First-principles data

Calculations on CsGeBr2Cl(010) surface (Cm) (16.0 Å slab) with HSE06@PBE yield a calculated minimum direct energy gap of 3.045 eV.

With DFT (PBE), we obtain for C49 zirconium disilicide(001) surface (7.4 Å slab) a surface energy of 1.51 J/m^2.